Computed values

Crystal & Space group & Case & Method & Remark & Net moment [μB per atom] \\
\hline
MnFe3PdPt5 & Pmm2 & - & DFT (PBEsol) & not the ground state & 1.45 \\
TaNbCo3Ni3 & Amm2 & - & DFT (PBEsol) & - & 0.07 \\
Co3IrNi2 & P2/m & - & LDA (VWN) & - & 1.05 \\
CoIrAl & F-43m & - & DFT-LDA & - & 0.70 \\
VRuMn2 & P4/mmm & - & TM & not the ground state & 0.96 \\
LaMn2In2B & P4/mmm & - & DFT (PBEsol) & - & 0.46 \\
Ba5Mn5O13 & P4/m & - & HSE06 hybrid DFT & - & 0.83 \\
NpNi2Si2 & I4/mmm & biaxially strained by +1.5% in the (110) plane & HSE06 hybrid DFT & - & 0.02 \\